Task: estimate the r2SCAN+rVV10 result for the band of the skeletal bend at C bonded to O and Ru (mixed with the symmetric Ru-C stretch of C bonded to O and Ru; skeletal bend at Ru bonded to six C and O; the 2nd highest in wavenumber of 3 such; one mode per cell) at the reacting site after the step Ru(chd)(CO)3 → Ru(chd)(CO)2* + CO (chd = 1,3-cyclohexadiene) on α-cristobalite SiO2(101) with 4.9 single silanols per nm² (1.6 nm² cell) (remark: such values missed their lab check in r2SCAN+rVV10; the product may have lower forms).
Answer: harmonic wavenumber 491 cm-1 and harmonic wavenumber with D in place of H 482 cm-1

Q: What does PBEsol give for the band of the bend of NH bonded to two Si (mixed with the antisymmetric Si-N stretch of NH bonded to two Si; the lower in wavenumber of 2 such; one mode per cell) at the reacting site after the step Ru(dmbd)(CO)3 → Ru(dmbd)(CO)2* + CO (dmbd = 2,3-dimethylbutadiene) on β-Si₃N₄(0001) covered with NH₂ (6.0 nm⁻²) and NH (6.0 nm⁻²) (slab model with a cell area of 1.5 nm²) (remark: such values missed their lab check in r2SCAN+rVV10; the product may have lower forms)?
A: The harmonic wavenumber is 1117 cm-1.